Calculated properties

We ran r²SCAN on La3AlCrS7 [P6_3] and found that its largest spin moment within a sphere is 3.36 μB and its best other order less best altermagnet is -149 meV per magnetic atom.
When Ba2Mg5Zn5 [Pmmm] is calculated with r²SCAN, the unscreened plasma energy of free electrons is 4.49 eV, the least unscreened plasma energy over polarisations is 3.68 eV, the lowest plasmon is 10.09 eV, the plasmonic quality −ε1/ε2 at 633 nm is 0.70, the sunlight absorbed by an opaque piece is 29 % and the daylight through a 10 nm film is 27 %.
We ran r²SCAN on La2NiPdN [P4/mmm] and found that its volume is 19.8 Å³ per atom.
We ran r2SCAN shifted to the HSE06 gap on NaLiPbO3 [C2/m] and found that its refractive index at 589 nm (nearly perpendicular to the ab plane) is 2.04, its refractive index at 589 nm (at 6° from a) is 2.10 and its refractive index at 589 nm (along b) is 2.12.
When LaHfAs2 [R-3m] is calculated with r²SCAN, the bulk modulus is 98 GPa.
We ran r²SCAN on LaSiAs3 [Pbca] and found that its wavelength (dip in reflectance) is 630 nm and its reflectance (dip in reflectance) is 25 %.
We ran r²SCAN on Ca2Cu4Si3P [P4mm] and found that its mean interband ε2 from 800 to 2500 nm is 16.
When C6H12O14P2Zn [P-1] is calculated with r2SCAN+rVV10, the energy above hull is 133 meV/atom, the cohesive energy is 4.65 eV/atom and the density is 2.30 g/cm³.